Simulation summary

compound & space group & case & method & remark & result \\
\hline
hydroxylated monoclinic HfO$_2$ ($\bar{1}$11) facet with 2.3 terminal OH and 2.3 μ-OH groups per nm² & - & N atom (bonded to 2 C and Sn, and to Hf of the surface; one of 2 alike) of intact adsorbed Sn(NMe2)4, coverage 0.76 per nm² & HSE06 ΔSCF on r²SCAN+rVV10 geometries & not checked against measurements; at best metastable, as a reacted form is lower & N 1s core-electron binding energy shift (ΔCEBE) relative to N attached to 2 C and one Sn in gaseous Sn(N(CH3)2)4 -0.14 eV \\
interstitial H in amorphous In-W oxide (In:W = 14:1) & - & mean over sites & HISS & a learned potential made the glass; not checked against measurements; leaves out levels buried in the valence band, so may be too shallow; some of its traps are shallow in r2SCAN, and may ionise in a larger cell & filled defect level E$_d$ − E$_{CBM}$ (Kohn-Sham), charge -1, as a hydroxyl beside two trapped electrons -1.01 eV \\
wurtzite AlN & - & complex of calcium on the aluminum site and boron on the aluminum site, charge 0, spin 1/2, about Cs symmetry, nucleus: N with 4 Al at 1.87 to 1.89 Å, 2.9 Å from the atom with the most spin, mean of 2 alike & PBEsol on HSE06 geometries & - & a$_{iso}$(¹⁴N) 2.57 MHz; dipolar hyperfine coupling T of ¹⁴N (A∥ = A$_{iso}$ + 2T) 3.20 MHz; ¹⁴N nuclear quadrupole coupling constant -0.26 MHz; ∫(ρ↑ − ρ↓) dV over the atom's Voronoi cell 0.060 electrons \\
amorphous In-Ga-Zn oxide (In:Ga:Zn = 4:2:3) & - & Zn atom (bonded to 3 O; to 4 O without the defect; 2.01 Å from the defect) at an O vacancy (charge 0; the missing O was bonded to 2 In and 1 Zn; nearest metals In at 1.8 Å, Zn at 2.0 Å, In at 2.1 Å, In at 3.5 Å and Ga at 3.5 Å) & LAK on r²SCAN geometries & such values missed their lab check; a learned potential made the glass & C_Q(⁶⁷Zn) 48.0 MHz \\
ordered Hf$_{0.5}$Zr$_{0.5}$O$_2$ & Pc & complex of fluorine on the oxygen site and fluorine on the oxygen site, polar orthorhombic phase, Hf and Zr in alternate (001) planes, charge -1, spin 1/2, on the O site with 1 Hf and 2 Zr at a mean 2.11 Å and the O site with 1 Hf and 2 Zr at a mean 2.11 Å, about C1 symmetry, nucleus: Hf with 7 O at 2.04 to 2.26 Å, 5.79 Å from the atom with the most spin & HSE06 & hardly checked against measurements for such a metal; this charge is never the stable one; the isotropic part lacks core polarization & ¹⁷⁷Hf isotropic hyperfine parameter a$_{iso}$ 17.9 MHz; ¹⁷⁷Hf dipolar HFC A$_{dip}$ (A∥ = A$_{iso}$ + 2A_dip) 0.48 MHz \\
Cu on Si's site with added H near the interface of SiO2 on Si(001) & - & 3.6 Å into the Si from interface 1 & HSE06 & one site in one model; one charge is only metastable; not checked against measurements & energy of the -1/-2 charge transition level above the valence-band maximum of silicon 1.15 eV \\
Ge•(Si₂Ge) dangling bond near the relaxed Si$_{0.5}$Ge$_{0.5}$(001)/SiO$_2$ boundary & - & 0.5 Å into the Si0.5Ge0.5 from interface 2, total charge +1, reaction: Ge-H + H on an anion → bare Ge + H2 & HSE06 & one path at one site in one model; this method missed its lab check & ΔE‡ (forward) 0.64 eV; activation energy of the reverse reaction 0.32 eV; reaction energy 0.33 eV \\
adsorbate-free W (110) facet & - & O atom (in C5H7O2; bonded to C, and to 2 W of the surface) of the adsorbed product of the step Cu(acac)2 → Cu(acac)* + acac*, coverage 0.88 per nm² & PBEsol ΔSCF on r²SCAN+rVV10 geometries & its lab check passed, but had no case like this; the product may have lower forms & O 1s binding energy (referenced to the Fermi level, calibrated to one measured line) 531.85 eV \\